DFT results

Ga₁₁Co₄Mn₉ in C2/m, no. 12
functional: r2SCAN meta-GGA
compression modulus: 102 GPa

PtPbTe in P2₁3, no. 198
functional: r²SCAN+rVV10
compression modulus: 98 GPa